DFT results

* L12 Pd₃Fe(111) surface, slab thickness = 9.0 Å: LDA (VWN) magnetic moment per atom 1.1 μB/atom
* Li2CuO2 in Immm, (010) surface, 7.4 Å film: DFT (r2SCAN) magnetic moment per atom 0.2 μB/atom
* Mn₂IrGe in No. 216: DFT-PBEsol magnetic moment per atom 0.8 μB/atom
* Co₂CuAl(001) surface in No. 15, slab thickness = 6.2 Å: DFT (r2SCAN) magnetic moment per atom 0.8 μB/atom
* TaCo₂Ni in No. 166: WC magnetic moment per atom 0.0 μB/atom
* CoCu₄, (100)-oriented slab, ~7 Å slab cut parallel to {211} of the cubic parent structure, with Al occupying the outermost Cu sites: DFT-PBEsol magnetic moment per atom 0.2 μB/atom
* NiFe(101̄0) surface in No. 166, slab thickness = 5.1 Å: DFT (LDA) magnetic moment per atom 1.8 μB/atom
* C38-type manganese aluminum germanide(001) surface, slab thickness = 17.5 Å: DFT-PBE magnetic moment per atom 0.7 μB/atom